DFT results

Q: What does r2SCAN+U and HSE06 give for monoclinic ZrV2O6 [Cm] (remark: signs depend on the cell's orientation)?
A: The piezoelectric stress constant (e31) is -0.20 C/m², the piezoelectric stress constant (e32) is 0.77 C/m², the piezoelectric stress constant (e33) is 1.79 C/m² and the piezoelectric stress constant (e35) is 0.86 C/m².

Q: What does r2SCAN and HSE06 give for NaGdMgWO6 [P21] (remark: signs depend on the cell's orientation)?
A: The piezoelectric stress constant (e34) is 0.51 C/m² and the piezoelectric stress constant (e36) is 0.01 C/m².

Task: estimate the r2SCAN and HSE06 result for orthorhombic NaO3 [Imm2] (remark: signs depend on the cell's orientation).
Answer: piezoelectric stress constant (e15) 0.18 C/m², piezoelectric stress constant (e24) -0.15 C/m², piezoelectric stress constant (e31) 0.19 C/m², piezoelectric stress constant (e32) 0.23 C/m² and piezoelectric stress constant (e33) -0.45 C/m²

Task: estimate the r2SCAN meta-GGA result for monoclinic ZnTiNb2O8 [P2] (remark: signs depend on the cell's orientation).
Answer: piezoelectric stress constant (e34) 4.16 C/m² and piezoelectric stress constant (e36) 2.03 C/m²

Task: estimate the r2SCAN meta-GGA result for orthorhombic CaMg2CrN4 [Pmn21] (remark: signs depend on the cell's orientation).
Answer: piezoelectric stress constant (e15) 0.09 C/m², piezoelectric stress constant (e24) 0.53 C/m², piezoelectric stress constant (e31) 0.79 C/m², piezoelectric stress constant (e32) 0.27 C/m² and piezoelectric stress constant (e33) -0.94 C/m²

Q: What does r2SCAN+U and HSE06 give for triclinic Bi2FeTiO6 [P1] (remark: signs depend on the cell's orientation)?
A: The piezoelectric stress constant (e31) is 2.99 C/m², the piezoelectric stress constant (e32) is 2.34 C/m², the piezoelectric stress constant (e33) is 2.81 C/m², the piezoelectric stress constant (e34) is -0.17 C/m², the piezoelectric stress constant (e35) is -0.12 C/m² and the piezoelectric stress constant (e36) is -0.12 C/m².

Q: What does r2SCAN+rVV10 and r2SCAN give for tetragonal ordered CdSe0.5S0.5 [I-42d] (remark: signs depend on the cell's orientation)?
A: The piezoelectric stress constant (e14) is -0.28 C/m² and the piezoelectric stress constant (e36) is -0.27 C/m².

Q: What does r2SCAN+rVV10 and r2SCAN give for orthorhombic Bi3AlS6 [Cmc21] (remark: signs depend on the cell's orientation)?
A: The piezoelectric stress constant (e15) is -1.39 C/m², the piezoelectric stress constant (e24) is -0.85 C/m², the piezoelectric stress constant (e31) is -1.26 C/m², the piezoelectric stress constant (e32) is -1.33 C/m² and the piezoelectric stress constant (e33) is 0.58 C/m².

Task: estimate the r2SCAN meta-GGA result for orthorhombic Ba3ZnB5O10(PO4) [Pmn21] (remark: signs depend on the cell's orientation).
Answer: piezoelectric stress constant (e15) 0.19 C/m², piezoelectric stress constant (e24) -0.27 C/m², piezoelectric stress constant (e31) 0.36 C/m², piezoelectric stress constant (e32) -0.22 C/m² and piezoelectric stress constant (e33) -0.03 C/m²

Q: What does r2SCAN meta-GGA give for orthorhombic Ag3PS4 [Pmn21] (remark: signs depend on the cell's orientation)?
A: The piezoelectric stress constant (e15) is 0.16 C/m², the piezoelectric stress constant (e24) is 0.22 C/m², the piezoelectric stress constant (e31) is 0.11 C/m², the piezoelectric stress constant (e32) is 0.31 C/m² and the piezoelectric stress constant (e33) is -0.79 C/m².

Q: What does r2SCAN meta-GGA give for triclinic SrSi7P10 [P1] (remark: signs depend on the cell's orientation)?
A: The piezoelectric stress constant (e31) is 0.11 C/m², the piezoelectric stress constant (e32) is 0.14 C/m², the piezoelectric stress constant (e33) is -0.36 C/m², the piezoelectric stress constant (e34) is -0.12 C/m², the piezoelectric stress constant (e35) is -0.04 C/m² and the piezoelectric stress constant (e36) is -0.16 C/m².

Q: What does r2SCAN meta-GGA give for NaMg4V3O12 [I-42d] (remark: signs depend on the cell's orientation)?
A: The piezoelectric stress constant (e14) is -0.10 C/m² and the piezoelectric stress constant (e36) is -0.12 C/m².

Q: What does PBEsol+U give for hexagonal VMo3Se8 [P-6m2] (remark: signs depend on the cell's orientation)?
A: The piezoelectric stress constant (e22) is 0.17 C/m².

Task: estimate the r2SCAN meta-GGA result for trigonal ordered Mg0.5Zn0.5Se0.5S0.5 [P3m1] (remark: signs depend on the cell's orientation).
Answer: piezoelectric stress constant (e15) 0.14 C/m², piezoelectric stress constant (e22) 0.10 C/m², piezoelectric stress constant (e31) 0.19 C/m² and piezoelectric stress constant (e33) -0.36 C/m²

Task: estimate the r2SCAN meta-GGA result for monoclinic ZnTiAs2O6 [Cm] (remark: signs depend on the cell's orientation).
Answer: piezoelectric stress constant (e11) -0.42 C/m², piezoelectric stress constant (e12) 0.91 C/m², piezoelectric stress constant (e13) -0.02 C/m², piezoelectric stress constant (e15) -0.61 C/m², piezoelectric stress constant (e24) -0.79 C/m² and piezoelectric stress constant (e26) 0.71 C/m²

Q: What does r2SCAN meta-GGA give for RbZn2(BO3)Cl2 [R32] (remark: signs depend on the cell's orientation)?
A: The piezoelectric stress constant (e11) is -0.12 C/m² and the piezoelectric stress constant (e14) is 0.02 C/m².